crystal; system; method; remark; Zr 3d5/2 binding energy (referenced to the vacuum level, calibrated to one measured line) [eV]
fluorinated (001) surface of monoclinic ZrO2 with a bridging F coverage of 7.5 nm⁻²; "surface Zr atom (bonded to 4 O and 2 F; 1.1 Å below the surface's top heavy atom; one of 4 alike)"; HSE06 ΔSCF on r2SCAN+rVV10 geometries; "its lab check passed, but had no case like this; its calibration, in a metal, may not carry over; less sure for a transition metal in a compound"; 188.02